DFT results

PBEsol+D3 predicts that AlGaP₂ (space group Cm, monoclinic) (+2.4% axial strain along [010] at fixed cross-section) has a hole eff. mass (directional harmonic avg.) of 0.347 mₑ.

MACE-MPA-0 (machine-learned potential) gives In₂Ga₂PSb₃ (space group R3m, rhombohedral) a bulk modulus K of 46 GPa.

PBEsol predicts that HfSiO₄ (space group P-6m2, hexagonal) (remark: doubtful) has a hole eff. mass (directional harmonic avg.) of 2.038 mₑ.

PBE predicts that SrCa (space group R-3m) has a theoretical E_gap of 0.0 eV.